Computed values

* atomic H adsorbed on α-cristobalite SiO2(101) with 4.9 NH2 per nm², coverage 0.61 per nm²: HSE06-D3//r2SCAN+rVV10 (remark: not checked against measurements; the surface is metastable, as it has a lower form) Ead (negative values indicate attraction to the surface) -0.04 eV, adsorption energy with respect to 1/2 H2(g) 2.23 eV
* Zr(OH)2⁺ + OH + 2e⁻ channel in electron ionization of gas-phase Zr(OH)3: PBE0-D3(BJ)//ωB97X-D3(BJ) (remark: not checked against measurements) reaction threshold energy from thermochemistry at 0 K 11.67 eV
* monoclinic (P21/c) ZrO2 with Y on 12.5% of the cation sites and Ta on 12.5% of the cation sites, stress-free, one quasi-random Zr24Y4Ta4O64 cell: r2SCAN (remark: not checked against measurements) tr(ε∞)/3 4.83
* Ge(100)-(2×1), with one H on each dimer atom, ordered monolayer of the alkyne C14H26 (Ge-H* + R-C≡CH → Ge-CH=CHR*, R = dodecyl), 3.13 molecules per nm², 1 per cell: rev-vdW-DF2 (remark: not checked against measurements) ΔE_rxn per molecule (vs uncoated surface + gas, negative if favourable) -2.85 eV, ΔE_rxn per unit area (vs uncoated surface + gas, negative if exothermic) -8.9 eV/nm²
* gas-phase reaction SiMe(OMe)3 + HF → SiF(OMe)3 + CH4: transition-state theory on r2SCAN-D4//PBE0-D3(BJ) (remark: not checked against measurements; the barrier from the reactants' complex may be much higher) log10 of the pseudo-first-order rate coefficient (s⁻¹) at 200 °C under 100 Pa of the co-reactant -11.0, log10 of the pseudo-first-order rate coefficient (s⁻¹) at 300 °C under 100 Pa of the co-reactant -8.7, log10 of the pseudo-first-order rate coefficient (s⁻¹) at 400 °C under 100 Pa of the co-reactant -7.1
* H-passivated Si(001)-2×1, reaction GeH3SiH3(g) + H* → SiH3* + GeH4(g) (exchange with a surface group; the two bonds swap partners) at a surface Ge atom next to Ge, 2.36 nm² cell: transition-state theory on r2SCAN+rVV10 (remark: not checked against measurements) log10 of the pseudo-first-order rate constant (s⁻¹) for reaction of a free site with the gas at 1 Torr and 400 °C -11.4, log10 of the pseudo-first-order rate constant (s⁻¹) for reaction of a free site with the gas at 1 Torr and 600 °C -8.1, log10 of the pseudo-first-order rate constant (s⁻¹) for reaction of a free site with the gas at 1 Torr and 800 °C -5.9, log10 of the pseudo-first-order rate constant (s⁻¹) for reaction of a free site with the gas at 1 Torr and 1000 °C -4.5, lg(k/s⁻¹) for passage over the barrier from the adsorbed state at 400 °C -2.6, lg(k/s⁻¹) for passage over the barrier from the adsorbed state at 600 °C 1.1
* elementary step SiCl2CH2CHCH2* + * → CH2CHCH2* + SiCl2* on Si-terminated NiSi2(111): harmonic transition-state theory on r2SCAN+rVV10//rev-vdW-DF2 (remark: the same calculation in rev-vdW-DF2 missed its lab check on barriers) log10 of the forward rate constant in s⁻¹ at 200 °C -0.1, log10 of the forward rate constant in s⁻¹ at 300 °C 2.4, log10 of the forward rate constant in s⁻¹ at 400 °C 4.1, lg(k_rev/s⁻¹) at 300 °C, site-normalised, unit coverages 7.7
* an extra Sn atom in organosilicate glass (SiCOH) with CH2 as a quarter of its bridges, charge +2, mean over cells' lowest sites: r2SCAN (remark: the glass is a bond-switching model) net Bader charge of Sn 1.55 e, total magnetic moment 0 μ_B
* OH⁺ formation by elimination of neutral Hf(OH)2 from gas-phase Hf(OH)3⁺: ωB97M-V//ωB97X-D3(BJ) (remark: not checked against measurements) dissociation energy (T = 0 K) 11.94 eV
* amorphous In-Ga-Zn oxide (In:Ga:Zn = 1:3:6), O atom (bonded to 2 Ga and 2 Zn; 3.11 Å from the defect) at an O vacancy (charge 0; the missing O was bonded to 1 In and 2 Zn; nearest metals Zn at 1.6 Å, Zn at 1.7 Å, In at 1.9 Å, Zn at 3.0 Å and Zn at 3.0 Å): LAK on r2SCAN geometries (remark: such values missed their lab check; a learned potential made the glass) C_Q (e²qQ/h) of ¹⁷O -2.17 MHz
* 4H-silicon carbide, Cl substituting for C (ClC), 4H polytype, charge 0, spin 1/2, on the hexagonal site of C, about Cs symmetry, nucleus: Si with 4 C at 1.88 to 1.91 Å and 1 Si at 2.64 Å, 2.64 Å from the atom with the most spin, mean of 2 alike: r2SCAN on HSE06 geometries atomic spin population (Voronoi partitioning) 0.055 electrons
* Si4O5N2 (amorphous), one HF molecule, at one cell's lowest site, centred 2.47 Å from the nearest atom of the undisturbed glass, closest contact H to O 1.61 Å: r2SCAN on r2SCAN+rVV10 geometries (remark: not checked against measurements; a learned potential made the glass; for the intact gas, which may also react with the glass) E_sol (vs. free gas, < 0 if bound) -0.37 eV